Simulation summary

We ran PBEsol ΔSCF on r²SCAN+rVV10 geometries on a surface Hf atom (bonded to 6 O, and to 2 C of the adsorbate; 1.1 Å below the adsorbate-free surface's top heavy atom) beside intact adsorbed C2H4 on pristine monoclinic HfO2(-111) (coverage 0.76 per nm²) (remark: its lab check passed, but had no case like this; its calibration, in a metal, may not carry over; less sure for a transition metal in a compound) and found that its Hf 4f7/2 core-level binding energy (CLBE, from the surface's pre-adsorption vacuum level, aligned to one measured peak) is 21.54 eV.